Simulation summary

| Formula | Space group | Case | Method | Remark | Result | observed |
|---|---|---|---|---|---|---|
| TaTiC | R3m, #160 | Zr_Ta (site 1 of 2), 1 of 8 replaced | r2SCAN+rVV10 | - | energy of substitution -0.03 eV | - |
| RuPdGa2 | Fm-3m | (110) surface, 6.4 Å film | r2SCAN+SOC | doubtful | average DOS within approximately ±0.2 eV of the Fermi level 0.522 states/eV per atom | - |
| Bi2Se3 | Cm | - | DD-PBE0 | - | calculated band gap 0.51 eV | Bi2Se3 (tetradymite, R-3m): band gap 0.27 eV (298 K) |
| EuCd2Sb2 | P-3m1 | (0001) surface, 22.3 Å film | PBEsol+SOC | doubtful | average DOS within approximately ±0.2 eV of the Fermi level 0.855 states/eV per atom | - |
| SnPb3Se4 | Cm | - | rev-vdW-DF2 | - | ρ 7.580 g/cc; average distance from each atom to its closest neighbor 3.021 angstrom; a-axis lattice constant 8.692 angstrom; unit-cell parameter b 8.697 angstrom; lattice parameter c 12.99 angstrom; cell angle beta (conventional cell) 109.5 degrees | - |
| TiHfGe2O8 | P2, #3 | - | HSE12+SOC | - | calculated largest spacing between adjacent energy levels near the Fermi level 4.945 eV; calculated energy gap between occupied and unoccupied states 4.945 eV | - |
| MnCaBaTe3 | Cmcm, #63 | neutral Ca_Ba, supercell of 36 atoms | LDA | not the ground state | total magnetic moment per cell 30 μB; maximum local spin moment 4.331 μB | - |
| Mn3Ge | P6_3/mmc, #194 | (10-11)-oriented surface, 15.0 Å thin film | HSE06 | doubtful: it includes the strain energy of another functional's geometry | surface energy γ 1.13 J/m² | - |
| Pt3YAs | I4mm, #107 | Ag_Pt (8-fold site), 1 of 15 replaced | r²SCAN | - | a-axis lattice constant 4.036 angstrom; lattice parameter c 11.30 angstrom; doped-site bond distance d_avg, averaged over the 8 nearest neighbours 2.758 angstrom; per-atom volume change ΔV/V0 0.804 % | - |
| Ir2Tm | Fd-3m, #227 | Ca_Tm, 1 of 8 replaced | PBEsol | - | average DOS within approximately ±0.4 eV of the Fermi level 2.661 states/eV per atom; spin polarization near the Fermi level -71.64 %; total magnetic moment per cell 11.8 μB; maximum local spin moment 1.462 μB | - |
| LiPdH | P4/mmm | neutral O interstitial, 48-atom cell | BEEF-vdW | - | average DOS within approximately ±0.4 eV of the Fermi level 0.145 states/eV per atom | - |
| Sn3ZrS7Se | Pm, #6 | 2D slab, 1-layer | r2SCAN+D3(BJ) | - | cleavage energy 0.29 J/m² | - |
| YLaSeS | R3m, #160 | neutral Va_Y, supercell of 28 atoms | r2SCAN+SOC | - | average DOS within approximately ±0.4 eV of the Fermi level 0.416 states/eV per atom | - |
| Al3GaInSb5 | Imm2, #44 | (010)-oriented surface, 4.4 Å thin film | HSE06 | - | EA 3.67 eV | - |
| Zn2ZrGe2 | Cmcm | (001) surface, 7.6 Å film | HISS | - | calculated band gap 0.00 eV | - |
| CdMgS2 | P3m1, #156 | neutral Cd_Mg (site 2 of 2), supercell of 32 atoms | revM06 | - | calculated largest spacing between adjacent energy levels near the Fermi level 4.226 eV; calculated energy gap between occupied and unoccupied states 4.226 eV | - |
| Ir5V | Cmmm, #65 | - | MACE-MPA-0 (machine-learned potential) | - | lowest zone-centre optic mode frequency (negative when imaginary) 93.32 cm-1 | - |
| ScNa2SbTe4 | P2/m, #10 | Ti_Sb, 1 of 4 replaced | LDA | doubtful: it includes the strain energy of another functional's geometry | energy of substitution -1.00 eV | - |
| TiHfPb2O6 | Cm, #8 | - | r²SCAN | - | calculated largest spacing between adjacent energy levels near the Fermi level 3.188 eV; calculated energy gap between occupied and unoccupied states 3.188 eV | - |
| MoWS3Te | Pm, #6 | 2D slab, 2 ML | HSE06+D3 | - | ionization potential (IP) 6.22 eV | - |
| Cu3Au5 | Cmmm, #65 | Cd_Au (site 1 of 3), 1 of 20 replaced | MACE-MPA-0 (machine-learned potential) | - | energy of substitution -0.22 eV | - |
| GaYSr | P4/nmm, #129 | neutral Va_Y, 24 atoms per supercell, pure elements as reference | r2SCAN+SOC | doubtful: it includes the strain energy of another functional's geometry | formation enthalpy 2.44 eV | - |
| SnRhY2 | P2_1/m, #11 | (100)-oriented surface, 5.8 Å thin film | r2SCAN+D3(BJ) | - | average DOS within approximately ±0.2 eV of the Fermi level 0.779 states/eV per atom | - |
| BiCu3Se4 | Pmn2_1, #31 | Cd_Cu (site 1 of 2), 1 of 12 replaced | HSE06 | - | average DOS within approximately ±0.4 eV of the Fermi level 0.320 states/eV per atom | - |
| AlGa5N6 | Pmm2, #25 | neutral F_i, supercell of 48 atoms | r²SCAN | - | largest displacement of a host atom 0.170 angstrom | - |
| Sn4Au | - | (010) slab, ~12 Å thick, outermost Sn replaced by Ge | PBEsol | - | WF 4.33 eV | - |
| Ga12Ni3Fe | Amm2, #38 | - | r²SCAN | doubtful: it includes the strain energy of another functional's geometry | formation energy -0.16 eV atom⁻¹ | - |
| Nb5Ba2O9 | P4/mmm, #123 | Na_Nb (5-fold site), 1 of 10 replaced | HSE06 | - | energy of substitution 1.06 eV | - |
| Sn8Pt3Ni5 | C2/m, #12 | - | PET-OMat-S (machine-learned potential) | - | compression modulus 116 GPa | - |
| InAl2N3 | R3 | neutral Al vacancy (site 2 of 2), 24-atom cell | PBEsol+SOC | - | total magnetic moment per cell 2.995 μB; maximum local spin moment 0.510 μB; maximum absolute local orbital moment 0.002 μB | - |
| ZnCoY2 | Fm-3m, #225 | - | HSE06 | - | average DOS within approximately ±0.4 eV of the Fermi level 0.541 states/eV per atom | - |
| Zn2Hg2CdSe5 | I-4m2, #119 | - | PBEsol | - | lowest zone-centre optic mode frequency (negative when imaginary) 22.35 cm-1 | - |